Within PBE+D3(BJ), RbGeBr2I (P4/mmm) (remark: without LO-TO splitting) is found to have a highest optical phonon frequency at Γ of 77 cm^-1.
ordered MoS1.5Se0.5 (P2_1/m) (-1.2% equibiaxial strain in (001)) was studied in DFT-LDA, where its strain energy Es equals 4.642 meV atom⁻¹ and its average in-plane normal stress (+ tensile, − compressive) equals -3.568 GPa.